Calculated properties

DD-r2SCAN predicts that a Pb_Hf center in baddeleyite-type hafnia (net spin 0 μB at charge 0 and 1 μB at charge -1) (remark: one charge is never the lowest (negative U); such values missed their lab check) has a Franck–Condon shift d_FC in charge state 0, from the geometry of charge state -1 of 1.21 eV, a Huang–Rhys factor in charge state 0, starting from the geometry of charge state -1 of 21, an effective vibrational energy ħΩ of the charge 0 state along the 0/-1 configuration coordinate of 52 meV, a Franck–Condon shift d_FC in charge state -1, from the geometry of charge state 0 of 1.25 eV, a Huang–Rhys factor in charge state -1, starting from the geometry of charge state 0 of 24 and an effective vibrational energy ħΩ of the charge -1 state along the 0/-1 configuration coordinate of 48 meV.